Relaxed structures from a DFT study of interstitial Cu at the Zn core of the 30° Shockley partial in ZnSe (F-43m)

They can include metastable forms and reference structures, such as a clean host or a free molecule. Learned potentials proposed many of the starting structures, and made any amorphous part.

The defect in the dipole's cell (CuSe288Zn288, net moment 1 μB), relaxed in r2SCAN:
577
Lattice="21.4935 -19.6491 0.9503 20.2659 19.6491 -1.1305 0 0 16.0278" pbc="T T T"
Se 11.009 9.381 -0.543
Zn 27.242 10.26 -0.518
Se 27.238 12.687 -0.479
Se 15.69 6.111 -0.383
Se 22.665 6.133 -0.355
Zn 24.958 6.977 -0.417
Se 17.99 9.383 -0.377
Se 24.939 9.414 -0.429
Zn 13.337 10.174 -0.439
Zn 20.304 10.21 -0.375
Se 13.366 12.651 -0.429
Zn 15.698 13.46 -0.353
Zn 22.635 13.5 -0.38
Zn 22.717 3.688 -0.279
Zn 18.001 6.925 -0.35
Se 20.317 12.662 -0.347
Se 22.669 15.947 -0.309
Zn 18.086 16.759 -0.255
Se 25.191 -0.432 -0.085
Zn 20.598 0.407 -0.098
Zn 27.425 0.448 -0.134
Zn 13.691 0.389 -0.036
Se 16.159 -3.696 0.146
Zn 18.442 -2.868 0.081
Zn 25.402 -2.879 0.122
Se 30.238 -3.545 0.212
Se 13.918 -6.972 0.334
Zn 30.187 -6.232 0.298
Zn 11.544 -2.867 0.291
Zn 9.292 -6.148 0.547
Se 9.273 -3.733 0.619
Zn 32.651 -2.879 0.604
Se 37.243 -3.726 0.682
Zn 4.728 -2.852 0.754
Se 39.711 -0.43 0.823
Se 4.81 -0.403 0.86
Zn 37.437 0.415 0.883
Zn 30.814 0.718 0.85
Se 32.939 -0.423 0.964
Zn 2.547 0.428 0.961
Zn 9.391 0.276 1.051
Se 37.588 2.864 1.076
Zn 5.126 3.675 1.197
Zn 33.09 3.783 1.205
Se 33.073 6.203 1.278
Se 9.817 2.761 1.366
Se 30.77 3.025 1.426
Zn 7.521 6.895 1.397
Se 12.165 6.046 1.531
Zn 28.411 7.035 1.466
Se 28.407 9.456 1.477
Zn 26.088 13.511 1.539
Zn 12.17 3.534 1.586
Zn 26.164 3.721 1.633
Se 26.131 6.157 1.581
Zn 14.48 6.88 1.608
Zn 21.488 6.947 1.646
Se 14.496 9.358 1.573
Se 21.467 9.395 1.626
Zn 16.816 10.179 1.625
Zn 23.775 10.23 1.582
Se 23.776 12.671 1.614
Se 16.952 2.849 1.718
Se 23.896 2.861 1.731
Zn 19.246 3.669 1.736
Se 19.186 6.122 1.659
Se 16.844 12.644 1.65
Zn 19.167 13.475 1.663
Se 19.217 15.931 1.739
Zn 21.545 16.777 1.71
Se 21.766 -0.423 1.925
Se 28.77 -0.356 1.871
Zn 17.14 0.398 1.908
Zn 24.034 0.421 1.903
Se 14.876 -0.429 1.969
Se 24.255 -16.766 2.114
Zn 19.645 -15.947 2.146
Se 19.622 -3.687 2.094
Se 26.648 -3.666 2.129
Zn 14.969 -2.872 2.138
Zn 21.917 -2.873 2.079
Se 19.706 -13.495 2.216
Se 26.663 -13.502 2.226
Zn 22.03 -12.674 2.194
Se 22.045 -10.215 2.212
Zn 24.366 -9.409 2.227
Se 17.382 -6.952 2.231
Se 24.358 -6.942 2.187
Zn 19.684 -6.136 2.18
Zn 26.673 -6.14 2.24
Zn 28.955 -2.843 2.206
Zn 15.125 -12.646 2.302
Se 29.021 -10.257 2.313
Se 15.105 -10.215 2.335
Zn 17.414 -9.393 2.254
Se 31.358 -6.937 2.34
Zn 12.749 -6.139 2.339
Se 12.702 -3.72 2.288
Zn 31.341 -9.444 2.395
Zn 10.461 -9.389 2.488
Se 10.446 -6.968 2.534
Zn 33.711 -6.186 2.52
Se 33.762 -3.713 2.617
Zn 8.135 -2.825 2.632
Se 5.83 -3.71 2.741
Zn 36.114 -2.901 2.696
Zn 40.872 0.418 2.837
Se 36.29 -0.439 2.89
Zn 6.018 0.367 2.871
Se 8.227 -0.465 2.982
Se 1.389 -0.414 2.957
Zn 34.058 0.481 2.983
Zn 36.488 3.719 3.095
Se 6.265 2.842 3.2
Se 34.162 2.905 3.209
Zn 31.913 7.017 3.296
Zn 8.665 3.501 3.383
Zn 29.576 3.797 3.449
Se 8.673 6.034 3.404
Se 29.596 6.214 3.443
Zn 10.988 6.874 3.511
Se 11.005 9.371 3.46
Zn 27.241 10.262 3.492
Se 27.238 12.687 3.529
Se 13.43 2.799 3.628
Se 27.338 2.893 3.646
Se 15.687 6.104 3.622
Zn 24.957 6.976 3.587
Se 17.989 9.381 3.63
Se 24.939 9.413 3.578
Zn 13.331 10.17 3.568
Zn 20.303 10.208 3.632
Se 13.36 12.647 3.581
Zn 22.634 13.5 3.627
Zn 15.722 3.638 3.695
Zn 22.719 3.69 3.726
Se 22.663 6.134 3.652
Zn 17.997 6.922 3.655
Se 20.317 12.661 3.661
Zn 15.692 13.456 3.654
Se 22.67 15.946 3.702
Se 20.435 2.855 3.752
Zn 18.087 16.757 3.754
Se 11.44 -0.513 3.858
Se 18.315 -0.42 3.931
Se 25.243 -0.426 3.905
Zn 20.59 0.408 3.911
Zn 27.48 0.475 3.872
Zn 13.647 0.324 3.975
Se 20.774 -16.776 4.142
Zn 23.111 -15.95 4.121
Se 23.12 -3.683 4.091
Zn 18.437 -2.867 4.087
Zn 25.426 -2.882 4.113
Se 23.176 -13.489 4.195
Zn 18.571 -12.665 4.228
Zn 25.509 -12.686 4.223
Se 25.531 -10.214 4.235
Zn 20.885 -9.402 4.217
Se 20.863 -6.948 4.185
Se 27.867 -6.939 4.248
Zn 16.208 -6.129 4.235
Zn 23.173 -6.142 4.183
Se 16.151 -3.69 4.15
Se 30.217 -3.615 4.226
Se 16.253 -13.49 4.295
Se 18.571 -10.217 4.252
Zn 13.941 -9.395 4.346
Zn 27.86 -9.425 4.299
Se 13.913 -6.966 4.337
Zn 30.184 -6.117 4.328
Zn 11.561 -2.846 4.329
Se 11.627 -10.208 4.473
Zn 9.288 -6.134 4.558
Se 9.271 -3.725 4.616
Zn 32.573 -2.906 4.604
Se 37.244 -3.729 4.694
Zn 4.728 -2.854 4.766
Se 39.715 -0.432 4.835
Se 4.81 -0.404 4.884
Se 32.799 -0.423 4.919
Zn 37.445 0.415 4.905
Zn 2.547 0.426 4.975
Se 37.591 2.864 5.089
Zn 5.113 3.679 5.189
Zn 33.089 3.797 5.232
Se 33.067 6.211 5.29
Zn 30.756 0.67 5.372
Se 9.898 2.766 5.438
Zn 7.514 6.908 5.373
Se 30.759 3.031 5.455
Se 12.184 6.089 5.535
Zn 28.421 7.021 5.459
Se 28.41 9.444 5.478
Zn 26.096 13.516 5.546
Zn 12.204 3.604 5.584
Zn 26.162 3.727 5.645
Se 26.134 6.159 5.585
Zn 14.5 6.9 5.614
Se 14.501 9.373 5.581
Se 21.469 9.397 5.633
Zn 16.821 10.186 5.632
Zn 23.776 10.235 5.587
Se 23.781 12.676 5.62
Se 16.946 2.85 5.721
Se 23.899 2.859 5.734
Zn 19.24 3.67 5.74
Se 19.183 6.123 5.666
Zn 21.486 6.949 5.653
Se 16.844 12.649 5.658
Zn 19.167 13.476 5.67
Se 19.216 15.931 5.749
Zn 21.542 16.777 5.718
Zn 10.273 0.275 5.767
Se 21.78 -0.42 5.922
Se 28.71 -0.41 5.876
Zn 17.136 0.402 5.919
Zn 24.055 0.416 5.891
Se 14.875 -0.432 5.986
Se 24.248 -16.767 6.123
Se 19.626 -3.685 6.096
Se 26.641 -3.675 6.139
Zn 21.922 -2.871 6.079
Zn 19.649 -15.946 6.156
Se 19.707 -13.494 6.225
Se 26.659 -13.5 6.227
Zn 22.031 -12.675 6.203
Se 22.045 -10.216 6.221
Zn 24.366 -9.411 6.235
Se 17.383 -6.95 6.235
Se 24.356 -6.945 6.195
Zn 26.674 -6.151 6.24
Zn 19.686 -6.134 6.184
Zn 14.977 -2.871 6.156
Zn 28.963 -2.894 6.181
Zn 15.125 -12.643 6.309
Se 29.019 -10.253 6.31
Se 15.104 -10.212 6.34
Zn 17.414 -9.392 6.259
Se 31.357 -6.954 6.342
Se 12.713 -3.735 6.306
Zn 31.341 -9.448 6.4
Zn 12.751 -6.154 6.353
Zn 10.461 -9.396 6.493
Se 10.446 -6.975 6.537
Zn 33.695 -6.184 6.528
Se 33.742 -3.704 6.61
Se 5.846 -3.701 6.749
Zn 8.167 -2.859 6.652
Zn 36.097 -2.904 6.697
Se 8.216 -0.439 6.908
Se 36.245 -0.438 6.883
Zn 5.985 0.442 6.878
Zn 40.865 0.418 6.851
Zn 33.999 0.457 6.948
Se 1.381 -0.414 6.968
Zn 36.479 3.713 7.103
Se 6.277 2.884 7.197
Se 34.152 2.886 7.216
Zn 31.913 7.022 7.312
Zn 8.674 3.619 7.369
Se 8.667 6.103 7.398
Zn 29.559 3.821 7.476
Se 29.592 6.228 7.457
Zn 11.001 6.884 7.526
Se 11.01 9.376 7.469
Zn 27.246 10.254 7.496
Se 27.24 12.682 7.535
Se 13.442 2.829 7.634
Se 15.69 6.111 7.632
Zn 24.956 6.982 7.59
Se 17.99 9.382 7.637
Se 24.94 9.417 7.583
Zn 13.332 10.18 7.577
Zn 20.304 10.208 7.64
Se 13.357 12.657 7.588
Zn 22.635 13.499 7.634
Se 27.332 2.892 7.654
Zn 15.743 3.648 7.709
Zn 22.717 3.69 7.726
Se 22.665 6.134 7.656
Zn 18 6.924 7.665
Se 20.318 12.66 7.667
Zn 15.69 13.461 7.661
Se 22.672 15.945 7.706
Zn 27.482 0.466 7.842
Se 20.433 2.856 7.755
Zn 18.079 16.759 7.76
Se 11.45 -0.467 7.938
Se 18.32 -0.421 7.933
Se 25.237 -0.422 7.911
Zn 20.594 0.409 7.906
Zn 13.69 0.389 7.978
Zn 23.11 -15.95 8.133
Se 23.114 -3.684 8.097
Zn 18.441 -2.868 8.09
Zn 25.419 -2.879 8.114
Se 20.773 -16.777 8.153
Se 23.177 -13.49 8.203
Zn 18.565 -12.668 8.235
Zn 25.513 -12.691 8.233
Se 25.531 -10.22 8.243
Zn 20.881 -9.404 8.223
Se 20.859 -6.949 8.191
Zn 16.211 -6.134 8.241
Zn 23.169 -6.143 8.187
Se 16.158 -3.696 8.159
Se 30.209 -3.627 8.227
Se 16.246 -13.494 8.302
Se 18.567 -10.22 8.258
Zn 27.863 -9.437 8.308
Se 13.917 -6.972 8.348
Se 27.867 -6.949 8.254
Zn 30.189 -6.131 8.325
Zn 11.544 -2.868 8.305
Zn 13.942 -9.4 8.356
Se 11.626 -10.205 8.483
Zn 9.293 -6.15 8.561
Se 9.273 -3.735 8.633
Zn 32.563 -2.911 8.611
Se 37.234 -3.723 8.697
Zn 4.73 -2.852 8.768
Se 39.689 -0.429 8.839
Se 4.813 -0.403 8.875
Se 32.775 -0.424 8.927
Zn 37.409 0.411 8.905
Zn 2.551 0.428 8.976
Zn 9.391 0.276 9.066
Se 37.579 2.86 9.097
Zn 5.127 3.673 9.211
Zn 33.085 3.787 9.245
Se 33.064 6.203 9.299
Zn 30.745 0.672 9.441
Se 9.817 2.76 9.38
Zn 7.521 6.892 9.41
Se 30.751 3.032 9.47
Se 12.165 6.045 9.545
Zn 28.422 7.019 9.482
Se 28.411 9.443 9.489
Zn 12.171 3.533 9.601
Zn 26.149 3.745 9.643
Se 26.129 6.172 9.591
Zn 14.479 6.881 9.622
Se 14.495 9.359 9.585
Se 21.468 9.394 9.64
Zn 16.816 10.179 9.638
Zn 23.775 10.229 9.596
Se 23.776 12.669 9.627
Zn 26.089 13.51 9.551
Se 16.952 2.848 9.731
Se 23.891 2.861 9.737
Zn 19.246 3.668 9.749
Se 19.186 6.121 9.673
Zn 21.489 6.946 9.66
Se 16.844 12.644 9.66
Zn 19.167 13.474 9.675
Se 19.218 15.93 9.749
Zn 21.546 16.776 9.722
Se 21.761 -0.424 9.924
Se 28.693 -0.423 9.862
Zn 17.14 0.398 9.921
Zn 24.028 0.418 9.883
Se 14.876 -0.429 9.982
Se 24.257 -16.767 10.128
Se 19.618 -3.688 10.104
Se 26.631 -3.679 10.142
Zn 21.911 -2.874 10.081
Zn 19.639 -15.949 10.163
Se 19.701 -13.497 10.232
Se 26.663 -13.505 10.239
Zn 22.026 -12.677 10.209
Se 22.041 -10.219 10.227
Zn 24.362 -9.415 10.239
Se 17.38 -6.954 10.244
Se 24.351 -6.948 10.2
Zn 26.668 -6.156 10.237
Zn 19.682 -6.137 10.191
Zn 14.969 -2.872 10.152
Zn 28.953 -2.907 10.178
Zn 15.12 -12.648 10.319
Se 29.021 -10.264 10.324
Se 15.102 -10.217 10.349
Zn 17.411 -9.395 10.267
Se 31.357 -6.957 10.349
Se 12.702 -3.722 10.302
Zn 31.34 -9.45 10.407
Zn 12.748 -6.14 10.354
Zn 10.461 -9.392 10.504
Se 10.446 -6.971 10.549
Zn 33.692 -6.176 10.537
Se 33.729 -3.696 10.625
Zn 8.136 -2.825 10.646
Zn 36.087 -2.9 10.702
Se 5.831 -3.711 10.755
Zn 40.87 0.416 10.843
Se 36.22 -0.435 10.892
Zn 6.02 0.367 10.885
Se 8.229 -0.466 10.996
Se 1.388 -0.415 10.968
Zn 33.964 0.455 10.985
Zn 36.464 3.708 11.112
Se 6.266 2.841 11.215
Se 34.138 2.885 11.235
Zn 31.908 7.013 11.325
Zn 8.666 3.501 11.397
Se 8.673 6.034 11.418
Zn 29.58 3.787 11.516
Se 29.593 6.206 11.473
Zn 10.989 6.872 11.526
Se 11.007 9.368 11.474
Zn 27.241 10.261 11.5
Se 27.238 12.687 11.54
Se 13.432 2.799 11.643
Se 15.688 6.103 11.635
Zn 24.956 6.975 11.606
Se 17.989 9.38 11.643
Se 24.939 9.413 11.592
Zn 13.332 10.173 11.579
Zn 20.303 10.207 11.646
Se 13.36 12.651 11.588
Zn 22.635 13.499 11.64
Zn 27.391 0.527 11.699
Se 27.317 2.929 11.656
Zn 15.724 3.637 11.709
Zn 22.72 3.688 11.739
Se 22.664 6.132 11.665
Zn 17.998 6.921 11.669
Se 20.317 12.66 11.674
Zn 15.693 13.458 11.663
Se 22.67 15.945 11.714
Se 20.436 2.853 11.766
Zn 18.084 16.758 11.76
Se 11.442 -0.513 11.873
Se 18.315 -0.421 11.942
Se 25.196 -0.43 11.906
Zn 20.591 0.406 11.919
Zn 13.649 0.324 11.99
Zn 23.11 -15.952 12.134
Se 23.096 -3.691 12.101
Zn 18.435 -2.869 12.099
Zn 25.395 -2.888 12.105
Se 20.774 -16.779 12.154
Se 23.174 -13.491 12.208
Zn 18.56 -12.672 12.243
Zn 25.508 -12.69 12.236
Se 25.529 -10.22 12.247
Zn 20.877 -9.409 12.23
Se 20.853 -6.955 12.198
Zn 23.162 -6.151 12.192
Zn 16.207 -6.131 12.249
Se 16.149 -3.692 12.164
Se 30.221 -3.629 12.217
Se 16.242 -13.498 12.311
Se 18.563 -10.224 12.266
Zn 27.859 -9.433 12.308
Se 27.863 -6.948 12.255
Zn 30.182 -6.131 12.32
Zn 11.562 -2.846 12.343
Zn 13.939 -9.398 12.363
Se 13.912 -6.969 12.351
Se 11.625 -10.212 12.491
Zn 9.288 -6.134 12.572
Se 9.272 -3.725 12.63
Zn 32.581 -2.85 12.632
Se 37.241 -3.728 12.692
Zn 4.729 -2.854 12.778
Se 39.707 -0.431 12.834
Se 4.81 -0.404 12.896
Zn 37.434 0.412 12.886
Se 32.714 -0.391 12.96
Zn 2.547 0.426 12.985
Se 37.587 2.86 13.094
Zn 5.114 3.679 13.203
Zn 33.04 3.761 13.269
Se 33.056 6.185 13.309
Zn 7.515 6.908 13.387
Se 9.898 2.767 13.452
Se 30.73 2.959 13.508
Zn 28.412 7.033 13.475
Se 28.406 9.454 13.491
Zn 12.204 3.604 13.598
Se 12.184 6.089 13.551
Se 26.131 6.156 13.604
Zn 14.501 6.899 13.627
Se 14.502 9.372 13.592
Se 21.469 9.396 13.647
Zn 16.822 10.187 13.644
Zn 23.777 10.234 13.603
Se 23.781 12.675 13.635
Zn 26.095 13.516 13.558
Se 16.948 2.849 13.735
Zn 26.159 3.721 13.692
Se 19.184 6.121 13.68
Zn 21.487 6.947 13.668
Se 16.845 12.65 13.668
Zn 19.168 13.477 13.682
Zn 21.541 16.778 13.729
Se 28.5 -0.426 13.801
Zn 10.273 0.276 13.781
Se 23.894 2.859 13.753
Zn 19.243 3.668 13.755
Se 19.214 15.933 13.757
Se 21.768 -0.424 13.937
Zn 17.14 0.4 13.934
Zn 24.039 0.419 13.91
Se 14.878 -0.432 14
Zn 30.74 0.598 14.037
Se 24.249 -16.767 14.135
Se 19.619 -3.689 14.111
Se 26.567 -3.716 14.148
Zn 21.913 -2.874 14.096
Zn 28.84 -2.937 14.055
Zn 19.644 -15.95 14.166
Se 19.702 -13.498 14.238
Se 26.659 -13.499 14.241
Zn 22.026 -12.682 14.216
Se 22.037 -10.224 14.234
Zn 24.357 -9.427 14.246
Se 17.378 -6.956 14.249
Se 24.336 -6.963 14.208
Zn 26.652 -6.187 14.237
Zn 19.681 -6.139 14.199
Zn 14.978 -2.872 14.17
Zn 15.11 -12.657 14.327
Se 29.02 -10.25 14.324
Zn 17.407 -9.399 14.274
Se 31.369 -6.946 14.343
Se 12.714 -3.735 14.32
Se 15.098 -10.223 14.355
Zn 31.345 -9.453 14.411
Zn 12.751 -6.153 14.368
Zn 10.46 -9.394 14.509
Zn 33.714 -6.178 14.541
Se 10.446 -6.973 14.551
Se 33.758 -3.705 14.615
Zn 8.166 -2.858 14.665
Zn 36.115 -2.904 14.704
Se 5.845 -3.7 14.762
Se 8.215 -0.438 14.922
Se 36.294 -0.446 14.883
Zn 5.984 0.442 14.892
Zn 34.039 0.405 14.935
Zn 40.864 0.418 14.852
Se 1.38 -0.414 14.976
Zn 36.473 3.707 15.11
Se 6.277 2.885 15.211
Se 34.163 2.857 15.222
Zn 31.911 7.024 15.325
Zn 8.673 3.62 15.384
Se 8.667 6.105 15.412
Zn 29.584 3.86 15.487
Se 29.582 6.26 15.472
Zn 11.001 6.885 15.54
Cu 29.924 -1.201 15.642
Se 13.443 2.829 15.648
Se 27.352 2.884 15.677
Zn 15.744 3.648 15.723
Se 20.434 2.854 15.772
Se 11.451 -0.466 15.952
Se 18.323 -0.422 15.95
Zn 23.11 -15.95 16.144
Se 23.103 -3.691 16.115
Se 20.774 -16.777 16.162
Se 23.178 -13.49 16.216
Zn 18.563 -12.671 16.249
Zn 25.514 -12.691 16.247
Zn 20.878 -9.407 16.238
Se 20.855 -6.953 16.206
Zn 23.164 -6.149 16.206
Se 16.247 -13.499 16.315
Se 18.564 -10.222 16.272
Se 25.531 -10.219 16.257
Zn 27.863 -9.441 16.323
Se 27.855 -6.94 16.268
Zn 16.212 -6.135 16.256
Zn 13.943 -9.399 16.369
Se 11.627 -10.202 16.497
